r²SCAN predicts that the vacancy-aluminum pair (V_Ga–Al_Ga) in InGaZnO4 in #10 (Ga and Zn ordered in rows, charge -3, C1 symmetry, local vibrational mode: the highest of 2 found about its light atoms, mainly a stretch of O-Al) (remark: its lab check passed, but had no case like this) has a wave number within the harmonic approximation of 819 cm⁻¹ and an ω_harm (¹⁶O→¹⁸O, one O at 1.75 Å from defect Al) of 789 cm⁻¹.

rev-vdW-DF2 predicts that the band of the Si-O stretch of O bonded to Hf and Si (mixed with the Hf-O stretch of O bonded to Hf and Si; one mode per cell) at the reacting site before the step O-HfI3* + NH3 → O-HfI2(NH2)* + HI (earlier: HfI4 binds at O-H and loses I as HI) on (101) surface of α-cristobalite SiO2 with 4.9 Q³ silanols/nm² (1.6 nm² cell) (remark: such values missed their lab check in r2SCAN+rVV10) has a wave number (harmonic) of 988 cm⁻¹.

PBEsol at r²SCAN's lattice predicts that Nb on Hf's site next to interstitial H in monoclinic HfO2 in P21/c (charge -1, C1 symmetry, local vibrational mode: the highest of 3, mainly a stretch of Nb-H) has a wave number within the harmonic approximation of 1658 cm⁻¹.

rev-vdW-DF2 predicts that the band of the Si-Si stretch of SiH3 bonded to Si (mixed with the Ge-Si stretch of SiH2 bonded to Ge and Si; one mode per cell) at the reacting site after the step Si2H6(g) → Si2H5* + H* (at two bonded surface atoms (bare Si and bare Ge)) on otherwise hydrogen-covered silicon (110) face (1.3 nm² cell) (remark: the product may have lower forms) has a wave number (harmonic) of 434 cm⁻¹.

HSE06 at r²SCAN's lattice predicts that the vacancy-aluminum pair (V_N–Al_Si) in beta-Si3N4 in #176 (charge -1, Cs symmetry, local vibrational mode: the 2nd highest of 2, mostly of atoms other than the defect's Al, in a phonon gap) (remark: its lab check passed, but had no case like this) has a wave number within the harmonic approximation of 825 cm⁻¹.

GGA-PBEsol gives the band of the symmetric Ge-H stretch of GeH3 bonded to Ge (2 modes per cell) at the reacting site after the step Ge2H6(g) → GeH3* + GeH3* (at the two atoms of one dimer (bare Ge and bare Ge)) on Ge(001)-(2×1) surface terminated with hydrogen except at the reaction site (2.6 nm² cell) (remark: the product may have lower forms) an intensity-weighted average harmonic wavenumber of 2055 cm⁻¹.

r²SCAN gives the phosphorus-arsenic pair (P_N–As_N) in wurtzite GaN in #186 (charge 0, C1 symmetry, local vibrational mode: the highest of 3, mainly a stretch of Ga-P, in a phonon gap) (remark: its lab check passed, but had no case like this) a wave number within the harmonic approximation of 494 cm⁻¹.

r²SCAN+rVV10 gives the band of the rock of CH3 bonded to Al (mixed with the rock of CH3 bonded to Al and Ru; the lower in wavenumber of 2 such; one mode per cell) at the reacting site after the step AlMe3 → AlMe2* + Me* on Ru(0001), with a quarter layer of O in hcp hollows (2×2) (1.0 nm² cell) (remark: such values missed their lab check in r2SCAN+rVV10; the product may have lower forms) a wave number (harmonic) of 652 cm⁻¹.